At the r2SCAN ΔSCF on r2SCAN+rVV10 geometries level, a surface Ga atom (bonded to 5 O; 1.7 Å below the adsorbate-free surface's top heavy atom) beside reacted TaCl5 (split into Cl4Ta (on Ga and O) and Cl (on Ga)) on bare β-Ga2O3(010) (coverage 0.73 per nm²) (remark: its lab check passed, but had no case like this; the surface is metastable, as it has a lower form; its calibration, in a metal, may not carry over; other products may be lower) shows a Ga 2p3/2 BE (vs. E_vac of the adsorbate-free surface, one-point calibration to experiment) of 1123.53 eV.

At the PBEsol ΔSCF on r2SCAN+rVV10 geometries level, a surface Ga atom (bonded to 3 N, and to F of the adsorbate; 0.1 Å below the adsorbate-free surface's top heavy atom) beside intact adsorbed MoF6 on clean (10-10)-oriented GaN surface (surface coverage 1.01 nm⁻²) (remark: its lab check passed, but had no case like this; its calibration, in a metal, may not carry over) shows a Ga 2p3/2 BE (vs. E_vac of the adsorbate-free surface, one-point calibration to experiment) of 1121.91 eV.

At the HSE06 ΔSCF on r2SCAN+rVV10 geometries level, a surface Ga atom (bonded to 2 As, and to F of the adsorbate; 0.3 Å below the adsorbate-free surface's top heavy atom) beside reacted NF3 (split into FN (on As and Ga) and 2 × F (on Ga)) on clean (110)-oriented GaAs surface (surface coverage 0.74 nm⁻²) (remark: its lab check passed, but had no case like this; its calibration, in a metal, may not carry over; other products may be lower) shows a Ga 2p3/2 BE (vs. E_vac of the adsorbate-free surface, one-point calibration to experiment) of 1122.31 eV.

According to HSE06 ΔSCF on r2SCAN+rVV10 geometries, a Ga atom (in C2H6GaN; bonded to N, and to 2 O of the surface) of the adsorbed product of the step O-Ga(NMe2)2* + H → O-Ga(NMe2)* + HNMe2 (earlier: Ga(NMe2)3 monomer binds at O-H and loses NMe2 as HNMe2) on α-cristobalite SiO2(101) with 4.9 single silanols per nm² (coverage 0.61 per nm²) (remark: its lab check passed, but had no case like this; its calibration, in a metal, may not carry over; the product may have lower forms; about the mean of a spin-split line) has a Ga 2p3/2 BE (vs. E_vac of the adsorbate-free surface, one-point calibration to experiment) of 1123.51 eV.